[transition-state theory on PBEsol] a single Mo adatom at a close-packed step, with Ti in every second site of its edge, of Mo(110) (remark: the same calculation in r2SCAN+rVV10 missed its lab check on barriers; the adatom is metastable, as it's lower once it enters or rearranges the surface; the added element's arrangement is assumed): per-path rate constant for adatom hopping on the terrace at 25 °C = 1.9 s⁻¹, per-path rate constant for adatom hopping on the terrace at 100 °C = 500 s⁻¹, per-path rate constant for adatom hopping on the terrace at 250 °C = 290000 s⁻¹, per-path rate constant for adatom hopping on the terrace at 400 °C = 9.6e+06 s⁻¹
[r2SCAN] N dopant at the O site of amorphous Ga-Zn-O with cation ratio Ga:Zn = 1:5, Fermi level at the conduction band minimum, against ½N2 and ½O2 (remark: a learned potential made the glass; not checked against measurements, and a related check on crystals missed): standard deviation of the formation energy over sites, charge state +1 = 0.57 eV, standard deviation of the formation energy over sites, charge state -1 = 0.27 eV
[r2SCAN] O interstitial in amorphous In2O3, charge 0, as a peroxide ion, with O bonded to In at 2.13 Å, In at 2.32 Å, and O bonded to In at 2.18 Å, In at 2.20 Å, In at 2.47 Å (remark: a learned potential made the glass; the holes would rather be in the valence band): oxygen–oxygen bond length = 1.503 Å, highest harmonic frequency from a partial Hessian of the defect atoms only = 864 cm-1, Bader charge averaged over those O atoms = -0.72 e
[ωB97M-V/SMD//B3LYP-D4] aqueous-phase Sn–O bond breaking by the OH⁻ anion in tin silicate modeled by the Sn(OH)3-OSi(OH)3 cluster, 3 further explicit waters, etchant at 1 mol/L, hydrolysis (remark: this method missed its lab check; rough, as its top isn't a saddle; the metal has fewer neighbors than in many solids, so may react far more easily than its film; the metal may hold too few waters; ωB97M-V's barriers on metals are below measured ones; forms with a further bridge, which can be much lower, were left out): Gibbs free energy of activation ΔG‡ at 25 °C for the greatest climb from the reactants or any previously reached minimum = 38.4 kJ/mol, log10 of the Eyring rate constant per bond (s⁻¹) at 25 °C and 1 M etchant = 6.1
[r2SCAN+rVV10] hydroxylated m-HfO2(-111) surface (OH coverage: 2.3 nm⁻² terminal, 2.3 nm⁻² bridging), band of the symmetric C-H stretch of CH3 bonded to O (3 modes per cell) at the reacting site after the step O-H* + Hf(OMe)4 → O-Hf(OMe)3* + MeOH, 1.3 nm² cell (remark: such values missed their lab check in r2SCAN+rVV10; the product may have lower forms): intensity-weighted band center in the harmonic approximation = 2983 cm-1, band position with Morse anharmonic correction = 2850 cm-1, harmonic frequency of the deuterated isotopologue (D replacing H) = 2135 cm-1
[ωB97M-V/SMD//B3LYP-D4 with 12 explicit outer waters] [Cd(C3H4N2)(OH)(H2O)4]⁺ cation in water, octahedral, singlet, ligand bound by 1 ring N, protonated at ring N; ligand, in any protonation state: imidazole: net IAO charge on the outer-sphere waters = 0.08 e
[HSE06] 4H-silicon carbide, Y incorporated on the C sublattice, on the 2a site with 4 Si neighbours at a mean 1.89 Å (remark: a further charge may be stable; a charge may not be stable; not checked against measurements): upper limit of the stable charge-state range = 5 e
[r2SCAN+rVV10] otherwise hydrogen-terminated Si(110) surface, band of the Si-H stretch of SiH bonded to three Si (2 modes per cell) at the reacting site before the step SiH2Cl2(g) → SiH2Cl* + Cl* (at two bonded surface atoms (bare Si and bare Si)), 1.3 nm² cell: intensity-weighted band center in the harmonic approximation = 2145 cm-1, band position with Morse anharmonic correction = 2064 cm-1, harmonic frequency of the deuterated isotopologue (D replacing H) = 1542 cm-1
[ωB97M-V//ωB97X-D3(BJ)] the gas-phase dissociation ZnEt2(NCMe)⁺ → ZnEt(NCMe)⁺ + C2H5, NCMe: acetonitrile (remark: not checked against measurements): D(0 K) = 0.58 eV
[r2SCAN on r2SCAN+rVV10 geometries] bare Cu(111), C atom (bonded to 2 H, O and C) of intact adsorbed EtOH, coverage 1.14 per nm² (remark: the hole is probably overscreened in this small cell): final-state Bader charge of C, including the core-hole charge = -0.62 e, gain in QTAIM electron population of the adsorbate due to the core hole (exaggerates the charge transfer) = 0.38
[r2SCAN] quartz (silicon dioxide) (P3_221, no. 154), B interstitial migration, path: the lowest for long-range travel along one line, charge +3 (remark: a rival form or path lies close; not checked against measurements): migration barrier at a hydrostatic volumetric strain of -1.5% = 0.751 eV, migration barrier at a hydrostatic volumetric strain of +1.5% = 0.786 eV, migration energy at -2% biaxial strain in the (001) plane = 0.738 eV, migration energy at +2% biaxial strain in the (001) plane = 0.820 eV, diffusion barrier for the most favourable orientation under uniaxial [100] loading, strain -1% = 0.753 eV, diffusion barrier for the most favourable orientation under uniaxial [100] loading, strain +1% = 0.758 eV
[r2SCAN+rVV10] hydroxylated wurtzite ZnO(0001), with 5.6 bridging OH per nm², C atom (in C2H3O2; bonded to 2 O and C) of reacted acetic acid (split into C2H3O2 (on Zn) and H (on O)), coverage 0.92 per nm² (remark: the slab has an unscreened polarization field; other products may be lower): d_min(C–O) = 1.26 Å, longest C-O bond distance = 1.27 Å, d_C-C = 1.51 Å, perpendicular height above the outermost heavy atom of the adsorbate-free substrate = 1.3 Å
[r2SCAN] amorphous In-Ga oxide (In:Ga = 3:1), In atom (bonded to 6 O; 3.25 Å from the defect) at interstitial H (charge +1; as a hydroxyl; nearest metals In at 2.5 Å, In at 2.6 Å, In at 2.8 Å, In at 2.9 Å and In at 2.9 Å) (remark: not checked against measurements; a learned potential made the glass; without the cell's charged background, about 0.2 eV higher per unit of positive charge; with the core hole its sign may differ): In 1s binding energy shift without final-state effects, relative to the In average in the defect-free film = 0.08 eV, initial-state ΔBE(In 1s) vs. the same atom without the defect = 0.07 eV
[PBE0-D3(BJ)] gas-phase reaction AuCl(PMe3) → AuCl + PMe3 (remark: this method missed its lab check): BDE at 298 K = 300.0 kJ/mol, entropy change of the reaction at 298 K and 1 bar = 158 J/(mol K)
[scalar-relativistic LDA] pair of neutral H and Cs atoms in vacuum, lowest electronic state found, classical scattering by the repulsive part of the potential, by centre-of-mass energy (remark: not checked against measurements): σ_MT(E = 100 eV) = 1.39 Å², σ_MT(E = 300 eV) = 0.617 Å², σ_MT(E = 1000 eV) = 0.221 Å², σ_MT(E = 3000 eV) = 0.0714 Å²
[rev-vdW-DF2] surface decomposition of WOF* to WF* + O* on the Si termination of tetragonal-phase WSi2(112): TS W···O distance (bond cleavage) = 3.31 Å, transition-state imaginary-mode wavenumber with immobile slab atoms, sign dropped = 87 cm-1, net adsorbate charge at the transition state from Bader analysis = -1.31 e, ZPE difference between transition state and initial state = -0.02 eV